DFT results

With r2SCAN, with independent particles, we obtain for Mn$_{2}$S$_{4}$Ti (Cm) a thin-film extinction coefficient (k) at λ = 365 nm of 1.42 and a 365 nm refractive index (RI) of the film of 2.82.
Calculations on O$_{9}$P$_{2}$Te$_{2}$ (Cc) with r2SCAN with the gap of HSE06, with independent particles yield a thin-film extinction coefficient (k) at λ = 365 nm of 0.00 and a 365 nm refractive index (RI) of the film of 2.02.
Calculations on B$_{6}$Rb (Pm-3m) with r2SCAN, with independent particles yield a thin-film extinction coefficient (k) at λ = 365 nm of 0.74 and a 365 nm refractive index (RI) of the film of 2.18.
Calculations on GaSr$_{3}$ (P6$_{3}$/m) with r2SCAN, with independent particles yield a thin-film extinction coefficient (k) at λ = 365 nm of 1.89 and a 365 nm refractive index (RI) of the film of 1.16.
With r2SCAN with the gap of HSE06, with independent particles, we obtain for Cu$_{2}$GeS$_{2}$Te (Imm2) a thin-film extinction coefficient (k) at λ = 365 nm of 1.06 and a 365 nm refractive index (RI) of the film of 3.11.
Calculations on IrNd$_{6}$O$_{12}$ (R-3) with r2SCAN with the gap of HSE06, with independent particles yield a thin-film extinction coefficient (k) at λ = 365 nm of 0.97 and a 365 nm refractive index (RI) of the film of 2.16.
Calculations on Cu$_{3}$La (Pnma) with r2SCAN, with independent particles yield a thin-film extinction coefficient (k) at λ = 365 nm of 2.61 and a 365 nm refractive index (RI) of the film of 2.10.
With r2SCAN+U with the gap of HSE06, with independent particles, we obtain for Bi2NiO6 (P42/mnm) a thin-film extinction coefficient (k) at λ = 365 nm of 0.83 and a 365 nm refractive index (RI) of the film of 2.40.